Q: What does PBEsol on HSE06 geometries give for interstitial H next to interstitial O in HfO2 (Pca21) (charge 0, spin 1/2, about C1 symmetry) (remark: this charge is never the stable one; the electron may be partly the host's own)?
A: The net spin on all the H atoms is 0.00 electrons, the net spin on all the Hf atoms is -0.01 electrons and the net spin on all the O atoms is 1.01 electrons.

Q: What does PBEsol on HSE06 geometries give for H(i)–H(i) in β-Si3N4 (charge -1, spin 1/2, about Cs symmetry) (remark: this charge is never the stable one)?
A: The net spin on all the H atoms is 0.00 electrons, the net spin on all the N atoms is 0.37 electrons and the net spin on all the Si atoms is 0.63 electrons.

Task: estimate the PBEsol on HSE06 geometries result for H(i)–Zn(Si) in Si (charge 0, spin 1/2, about C1 symmetry) (remark: probably depends on the cell's size).
Answer: net spin on all the H atoms 0.01 electrons, net spin on all the Si atoms 0.92 electrons and net spin on all the Zn atoms 0.07 electrons

Q: What does DD-PBE0 on HSE06 geometries give for H(i)–H(i) in sinoite (Si2N2O) (charge +1, spin 1/2, about C1 symmetry) (remark: this charge is never the stable one)?
A: The net spin on all the H atoms is 0.81 electrons, the net spin on all the N atoms is 0.12 electrons, the net spin on all the O atoms is 0.07 electrons and the net spin on all the Si atoms is 0.00 electrons.

Task: estimate the PBEsol on HSE06 geometries result for H(i)–H(i) in rutile TiO2 (No. 136) (charge 0, spin 1, about C1 symmetry).
Answer: net spin on all the H atoms 0.00 electrons, net spin on all the O atoms 0.05 electrons and net spin on all the Ti atoms 1.95 electrons

Q: What does DD-PBE0 on HSE06 geometries give for H(i)–Mg(Si) in quartz (SiO2) (No. 154) (charge 0, spin 1/2, about C1 symmetry)?
A: The net spin on all the H atoms is 0.00 electrons, the net spin on all the Mg atoms is -0.01 electrons, the net spin on all the O atoms is 1.02 electrons and the net spin on all the Si atoms is 0.00 electrons.

Task: estimate the r²SCAN on HSE06 geometries result for O(i)–H(i) in ordered Hf0.5Zr0.5O2 (No. 7) (polar orthorhombic phase, Hf and Zr in alternate (001) planes, charge 0, spin 1/2, about C1 symmetry) (remark: this charge is never the stable one).
Answer: net spin on all the H atoms 0.00 electrons, net spin on all the Hf atoms -0.01 electrons, net spin on all the O atoms 1.02 electrons and net spin on all the Zr atoms -0.01 electrons

Q: What does PBEsol on HSE06 geometries give for N on O's site next to interstitial H in bixbyite In2O3 (Ia-3) (charge +1, spin 1/2, about C1 symmetry) (remark: this charge is never the stable one)?
A: The net spin on all the H atoms is 0.00 electrons, the net spin on all the In atoms is 0.00 electrons, the net spin on all the N atoms is 0.73 electrons and the net spin on all the O atoms is 0.27 electrons.

Task: estimate the PBEsol on HSE06 geometries result for interstitial H in hexagonal La2O3 (P-3m1) (charge 0, spin 1/2, about D3d symmetry) (remark: this charge is never the stable one).
Answer: net spin on all the H atoms 0.55 electrons, net spin on all the La atoms 0.03 electrons and net spin on all the O atoms 0.42 electrons

Task: estimate the r²SCAN on HSE06 geometries result for O(i)–H(i) in monoclinic ZrO2 (No. 14) (charge 0, spin 1/2, about C1 symmetry) (remark: this charge is never the stable one).
Answer: net spin on all the H atoms 0.00 electrons, net spin on all the O atoms 1.02 electrons and net spin on all the Zr atoms -0.02 electrons

Task: estimate the PBEsol on HSE06 geometries result for a vacancy of Hf next to interstitial H in HfSiO4 (I41/amd) (charge 0, spin 1/2, about C1 symmetry) (remark: this charge is never the stable one).
Answer: net spin on all the H atoms 0.00 electrons, net spin on all the Hf atoms -0.01 electrons, net spin on all the O atoms 1.02 electrons and net spin on all the Si atoms -0.01 electrons

Task: estimate the DD-PBE0 on HSE06 geometries result for H(i)–N(O) in rutile SnO2 (No. 136) (charge +1, spin 1/2, about Cs symmetry) (remark: a lower, rearranged state exists).
Answer: net spin on all the H atoms 0.00 electrons, net spin on all the N atoms 0.94 electrons, net spin on all the O atoms 0.08 electrons and net spin on all the Sn atoms -0.02 electrons

Q: What does r²SCAN on HSE06 geometries give for interstitial H in MgO (Fm-3m) (charge 0, spin 1/2, about Td symmetry) (remark: this charge is never the stable one)?
A: The net spin on all the H atoms is 0.49 electrons, the net spin on all the Mg atoms is 0.03 electrons and the net spin on all the O atoms is 0.48 electrons.